Simulation summary

aqueous cleavage of the Si-H bond of Si(OH)-H on an edge of a ten-atom cage cut from silicon and capped with H, as on a (100) face (a cluster model of silicon) by water, associative mechanism, in pure water, 3 extra water molecules treated explicitly; ωB97M-V/SMD//B3LYP-D4 (remark: this method missed its lab check; in ωB97M-V/SMD it lies below a neighboring minimum, so is no barrier from that side); ΔG‡(TS1) relative to separated reactants (Si–O formation + 2 H transfers, 25 °C) 85.2 kJ/mol
Mn-doped polar orthorhombic HfO<sub>2</sub> (Pca2₁) with Mn on 6.25% of cation sites and charge-compensating vacancies on 3.12% of O sites, 0 GPa, one Hf<sub>30</sub>Mn<sub>2</sub>O<sub>62</sub> quasirandom supercell, spatially uniform +P to −P switching, cross-plane oxygen motion through Pbcm; GGA-PBEsol (remark: not checked against measurements); ΔE<sub>sw</sub> (switching barrier) 149.7 meV per formula unit; relative energy of the reversed state (initial state = 0, dopants not redistributed) 0.1 meV per formula unit; half of the polarisation reversal 2P_s along the c-axis 65.1 μC/cm2
clean W(110), reaction MoF6 → MoF5* + F* at a full inhibitor layer of aniline (bound by aniline → C6H6N* + ½ H2; 2.0 per nm²), less one molecule per cell,, 1.48 nm² slab cell, gas phase at 10 Pa; transition-state theory on optB88-vdW//r2SCAN+rVV10 (remark: not checked against measurements; from a constrained structure, not a true saddle; other bonds change too; with estimated vibrations); log10 of the backward rate constant (s⁻¹) at 400 °C 4.8; log10 of the fraction of impinging molecules that react at 400 °C 0.0
reaction CH<sub>3</sub>C(CH)CHC(CH<sub>2</sub>)CH<sub>3</sub>* + O* → CH<sub>3</sub>C(CH)CHC(CH)CH<sub>3</sub>* + OH* on the Ru(10-15) surface; rev-vdW-DF2 (remark: this method missed its lab check); activation energy relative to the separately adsorbed reactants 1.48 eV
H<sub>3</sub>O⁺-assisted hydrolysis of Ge(OH)F<sub>2</sub>–OGe(OH)<sub>3</sub> (a cluster mimicking GeO<sub>2</sub>) at the Ge–O bond in water, 3 extra explicit H2O, [etchant] = 1 M, associative pathway; r2SCAN-D4/SMD//B3LYP-D4 (remark: this method missed its lab check; probably too high, as the hydronium must stay beside the bond); Gibbs energy of activation at 25 °C taken as the largest increase from the reactants or any preceding minimum 46.6 kJ/mol; log10 of the per-bond transition state theory rate in s⁻¹ at 25 °C in 1 M etchant 4.6
aqueous conversion of [Cr(C2H4O7P2)(H2O)4]⁻ (octahedral, quartet, ligand bound by 2 phosphoryl O, protonated at alcohol O) to [Cr(C2H5O7P2)(OH)(H2O)3]⁻ (octahedral, quartet, ligand bound by 2 phosphoryl O, protonated at alcohol O and phosphoryl O), balanced by liquid water; ligand, in any protonation state: 1-hydroxyethane-1,1-diphosphonate; r2SCAN-D4/SMD//B3LYP-D4 with no outer waters (remark: not checked against measurements); standard Gibbs free energy change at 25 °C -4.3 kJ/mol
the aqueous cleavage of the Ge-O bond of GeCl3-OGeH3 (a cluster model of GeO2) by H2O2 (keeping its O-O bond), 3 further explicit waters, etchant at 1 mol/L, associative path; LC-ωPBE-D3(BJ)/SMD//B3LYP-D4 (remark: this method missed its lab check; the change with temperature is unreliable); log10 of the per-bond transition state theory rate in s⁻¹ at 80 °C in 1 M etchant 1.2
SrZn<sub>5</sub> (#191), geometry optimized at the r²SCAN level; r²SCAN; ballistic conductance per unit area across the (0001) plane 0.588 ×10¹⁵ S/m²; ballistic conductance per unit area across the (10-10) plane 0.536 ×10¹⁵ S/m²; ballistic conductance per unit area across the (11-20) plane 0.563 ×10¹⁵ S/m²; ballistic conductance per unit area across the (10-11) plane 0.643 ×10¹⁵ S/m²
reaction MoH2(EtCp)2* + O* → MoH2(cyclo[C(CH2CH2)CHCHCHCH])(EtCp)* + OH* on Mo(110); RPBE//rev-vdW-DF2 (remark: this method puts whole depositions too far uphill); reaction energy with each species adsorbed separately 0.95 eV
a shorted capacitor of polar (Pca21) ZrO2 (111) between Rh(111) electrodes, 6 cation planes thick, fcc Rh strained to fit the film, abrupt single-domain model, polarization counted from cubic fluorite; r2SCAN+rVV10 (remark: not checked against measurements); out-of-plane zero-field polarization of the structure at the film center, relative to cubic fluorite 33.9 μC/cm2; displacement field D in the middle of the film 34.3 μC/cm2; relative change in out-of-plane lattice spacing from bulk to film center at the same in-plane lattice 0.0 %; average out-of-plane polar cation–anion displacement in the bulk 0.17 angstrom
monoclinic (P21/c) HfO2 with Al on 6.25% of the cation sites and Ta on 6.25% of the cation sites, stress-free, one quasi-random Hf28Al2Ta2O64 cell; HSE06 on r2SCAN+rVV10 geometries (remark: not checked against measurements); highest occupied level relative to that of the polar Pca2_1 phase, aligned at the anions 0.05 eV; ΔE<sub>C</sub> relative to the polar Pca21 phase (aligned at the anions) -0.17 eV
crystalline Si<sub>3</sub>Ge (P-4m2) with 2.5×10²⁰ cm⁻³ of Sn impurities at 2.08% Ge-site occupancy, ordered alloy, periodically repeated neutral dopants, lattice constants fixed at the undoped r2SCAN values, no SOC; LAK on r2SCAN geometries (remark: not checked against measurements); ratio of doped to pristine conduction band velocity where E<sub>F</sub> would lie with one electron per dopant, corrected for the array's zone folding 1; spectral weight of the unfolded conduction band at the level corresponding to one electron per dopant 100 %; fraction of conduction-band weight on tin at the level one electron per dopant would fill to 1.0 %; host CB weight on the substitution site before doping (at E<sub>F</sub> for one electron per dopant) 0.9 %